Ti3N4 (R-3m) (on the lattice of Zr3N4) was studied in r2SCAN, where its ⟨dNN⟩ equals 2.127 Å and its mean first-shell distance at the Ti site equals 2.143 Å.

1T-HfS2 (P-3m1) (+4.5% shear strain between [1-100] and [11-20]) was studied in r2SCAN+D3(BJ), where its ⟨dNN⟩ equals 2.521 Å, its shortest S–neighbor distance in the first coordination shell equals 2.521 Å and its largest S–ligand distance in the first coordination shell equals 2.561 Å.

Within r2SCAN, V2W2CN (No. 119) (in the unit cell of Ti2W2CN) is found to have a ⟨dNN⟩ of 2.059 Å and a V-site bond length averaged over the 3 nearest neighbours of 2.104 Å.

Ba3Ti2S6 (No. 139) (biaxially strained by +1% in the (001) plane, cell otherwise fixed) was studied in PBEsol, where its ⟨dNN⟩ equals 2.567 Å, its shortest Ba–neighbor distance in the first coordination shell equals 3.124 Å and its largest Ba–ligand distance in the first coordination shell equals 3.813 Å.

RbKZn2Bi2 (No. 164) (in the unit cell of RbKZn2Sb2) was studied in PBEsol, where its ⟨dNN⟩ equals 2.974 Å and its Bi-site bond length averaged over the 3 nearest neighbours equals 2.606 Å.

LaIBr2 (No. 36) ([100] axis strained by +2%, remaining dimensions unchanged) was studied in r2SCAN+D3(BJ), where its ⟨dNN⟩ equals 3.094 Å, its shortest I–neighbor distance in the first coordination shell equals 3.318 Å and its largest I–ligand distance in the first coordination shell equals 3.379 Å.

Within r2SCAN, Sr5MgO6 (No. 12) (biaxially strained by +3% in the (100) plane, cell otherwise fixed) is found to have a ⟨dNN⟩ of 2.472 Å, a shortest Sr–neighbor distance in the first coordination shell of 2.535 Å and a largest Sr–ligand distance in the first coordination shell of 2.747 Å.

Nb3Co (No. 223) (in the unit cell of Nb3Rh) was studied in r2SCAN, where its ⟨dNN⟩ equals 2.650 Å and its Co-site bond length averaged over the 12 nearest neighbours equals 2.878 Å.

LaTi2Ni (No. 123) (in the unit cell of LaSc2Ni) was studied in r2SCAN, where its ⟨dNN⟩ equals 2.819 Å and its Ti-site bond length averaged over the 5 nearest neighbours equals 2.681 Å.

TiRhAl2 (No. 99) (in the unit cell of TiAgAl2) was studied in r2SCAN, where its ⟨dNN⟩ equals 2.686 Å and its Rh-site bond length averaged over the 12 nearest neighbours equals 2.775 Å.

YAgPb2S4 (No. 10) (in the unit cell of YAgSn2S4) was studied in r2SCAN, where its ⟨dNN⟩ equals 2.794 Å and its Pb-site bond length averaged over the 6 nearest neighbours equals 2.939 Å.

Within r2SCAN, ZrAuZn2 (Fm-3m) (on the lattice of TiAuZn2) is found to have a ⟨dNN⟩ of 2.696 Å and a Zr-site bond length averaged over the 8 nearest neighbours of 2.696 Å.

Within r2SCAN+D3(BJ), 2H-TaS2 ([1-100] axis strained by +3%, remaining dimensions unchanged) is found to have a ⟨dNN⟩ of 2.472 Å, a shortest S–neighbor distance in the first coordination shell of 2.472 Å and a largest S–ligand distance in the first coordination shell of 2.494 Å.

ZnIn3AsTe4 (P1) (on the lattice of ZnIn3AsSe4) was studied in r2SCAN, where its ⟨dNN⟩ equals 2.535 Å and its Te-site bond length averaged over the 3 nearest neighbours equals 2.694 Å.

BaPdLi2 (No. 166) (in the unit cell of BaPdAg2) was studied in r2SCAN, where its ⟨dNN⟩ equals 2.850 Å and its Li-site bond length averaged over the 10 nearest neighbours equals 3.058 Å.

Within r2SCAN, delafossite AgAlO2 (No. 166) (shear strain of +3% between the [0001] and [11-20] directions) is found to have a ⟨dNN⟩ of 1.965 Å, a shortest Al–neighbor distance in the first coordination shell of 1.917 Å and a largest Al–ligand distance in the first coordination shell of 1.918 Å.